Computed values

Calculations on Si substituting for Mo at the Σ9 (114)[1-10] symmetric tilt grain boundary in bcc Mo (one Si atom per 0.21 nm² of boundary, pulled along its normal at 0 K with the lateral lattice held, 36-site bicrystal 4.5 Å across at its narrowest with boundaries 14 Å apart, strain counted from the clean bicrystal's length, tension positive) with RPBE (remark: not fully relaxed) yield a normal stress (at 11.25% strain) of 15.6 GPa and a normal stress (at 12% strain) of 14.8 GPa.